In substituting for Ga (site 1 of 6) in Ga6PAs5 in P3m1 (1 in 18) was studied in PBEsol+D3 (remark: doubtful: it includes the strain energy of another functional's geometry), where its substitution energy equals 0.2 eV.
A Bi-for-Sb substitution (Bi_Sb) (site 4 of 4) in ordered Ba0.5Ca0.5Sb2 in Pm, #6 (1 in 16) was studied in DFT (r2SCAN) (remark: doubtful: it includes the strain energy of another functional's geometry), where its substitution energy equals 0.1 eV.
An As-for-Se substitution (As_Se) (next to 2 Pt and 1 Sn) in SnPtS2Se2 in Pm, #6 (1 in 8) was studied in PBE+D3(BJ), where its substitution energy equals 0.7 eV.
A Co-for-Cu substitution (Co_Cu) in Na3CuO2 in R-3c, #167 (1 in 4) was studied in DFT-PBE, where its substitution energy equals 0.3 eV.
Within MACE-MPA-0 (machine-learned potential), a La-for-Zr substitution (La_Zr) in ordered Hf0.5Zr0.5O2 in Pban, #50 (1 in 4) is found to have a substitution energy of 1.7 eV.
A C-for-N substitution (C_N) (site 4 of 4) in GeSi2N4 in Cc, #9 (1 in 16) was studied in MACE-MPA-0+D3(BJ) (machine-learned potential), where its substitution energy equals 2.5 eV.
Within SCAN, a Te-for-P substitution (Te_P) in Na2Re2AsP in P4mm, #99 (under +3% of biaxial strain in the (001) plane, 1 in 4) (remark: doubtful: it includes the strain energy of another functional's geometry) is found to have a substitution energy of 0.8 eV.
Within rVV10, a Br-for-Te substitution (Br_Te) (site 3 of 8) in ZrMo3Te8 in Pm, #6 (1 in 16) is found to have a substitution energy of -0.6 eV.
Sb substituting for Ge in a sheet of GeSe2 (1 in 12) was studied in DFT-PBE, where its substitution energy equals -0.1 eV.
Within DFT-PBEsol, Cl substituting for Se in Sc2O2Se in I4/mmm (1 in 5) is found to have a substitution energy of -0.2 eV.
An As-for-Se substitution (As_Se) (site 2 of 2) in SnGe4Se2Te3 in Cm, #8 (1 in 6) was studied in DFT-PBEsol (remark: doubtful), where its substitution energy equals 0.7 eV.
Within DFT-PBE, a Pb-for-Ti substitution (Pb_Ti) (site 2 of 4) in Ti6CN5 in P2/m, #10 (1 in 12) is found to have a substitution energy of 9.0 eV.